According to PBEsol, a neutral calcium vacancy in tetragonal CaCu2P2 (I4/mmm) (cell size N_atoms = 25) has a density of states within about 0.4 eV of the Fermi energy of 0.196 states/eV per atom. According to SOGGA, tetragonal La3YGa4 (P4/mmm) has a density of states within about 0.4 eV of the Fermi energy of 0.648 states/eV per atom. At the HSE06 level, substitutional iron on the nickel site in monoclinic Zr2NiGe2 (C2/m) (1 in every 6 substituted) shows a density of states within about 0.4 eV of the Fermi energy of 0.355 states/eV per atom. At the PBEsol level, a neutral nitrogen vacancy (site 2 of 5) in monoclinic Nb5WCN5 (Cm) (cell size N_atoms = 36) shows a density of states within about 0.4 eV of the Fermi energy of 0.290 states/eV per atom. At the optB86b-vdW level, substitutional scandium on the titanium site in MoSi2-type Ti2Pd (1 in every 18 substituted) shows a density of states within about 0.4 eV of the Fermi energy of 0.809 states/eV per atom. At the PBEsol level, Pb substituting for In (site 3 of 4) in LaY2In9 (P4/mmm) (1 in 18) shows a density of states within about 0.4 eV of the Fermi energy of 0.451 states/eV per atom. According to PBEsol, a neutral chromium vacancy (next to 9 Cr and 5 V) in tetragonal V3Cr5 (P4/mmm) (cell size N_atoms = 32) has a density of states within about 0.4 eV of the Fermi energy of 0.851 states/eV per atom. At the HSE06 level, neutral antisite palladium on the nickel sublattice (6-fold site) in tetragonal PdNi5Se8 (I-4m2) (cell size N_atoms = 28) shows a density of states within about 0.4 eV of the Fermi energy of 0.412 states/eV per atom. According to r2SCAN, a neutral native selenium interstitial in triclinic TiMo3Se5Te3 (P1) (cell size N_atoms = 24) has a density of states within about 0.4 eV of the Fermi energy of 0.348 states/eV per atom. At the HSE06 level, tetragonal CuIn2 (I4_1/acd) shows a density of states within about 0.4 eV of the Fermi energy of 0.258 states/eV per atom. According to PBEsol, substitutional tungsten on the chromium site in rhombohedral Cr3C2 (R-3c) (1 in every 24 substituted) has a density of states within about 0.4 eV of the Fermi energy of 1.010 states/eV per atom. According to rev-vdW-DF2, neutral antisite rhodium on the palladium sublattice in tetragonal RuRh5Pd2 (I4/mmm) (cell size N_atoms = 32) has a density of states within about 0.4 eV of the Fermi energy of 1.270 states/eV per atom. According to PBEsol, neutral antisite germanium on the aluminum sublattice (next to 3 Ge and 1 Pt) in rhombohedral Y2PtAl6Ge4 (R-3m) (cell size N_atoms = 52) has a density of states within about 0.4 eV of the Fermi energy of 0.276 states/eV per atom. At the LDA level, cubic Hf2Rh6C (Fm-3m) shows a density of states within about 0.4 eV of the Fermi energy of 0.533 states/eV per atom. At the HSE06 level, a neutral Al-on-Ru antisite in Ru2CoPtAl4 (Cmmm) (32-atom cell) shows a density of states within about 0.4 eV of the Fermi energy of 0.218 states/eV per atom, a spin polarisation near the Fermi level of 6.48 %, a total spin moment m_s of the cell of 4.181 μB and a maximum local spin moment of 1.530 μB. At the r2SCAN level, tetragonal LaPd4Ge2 (P4_2/mnm) shows a density of states within about 0.4 eV of the Fermi energy of 0.521 states/eV per atom.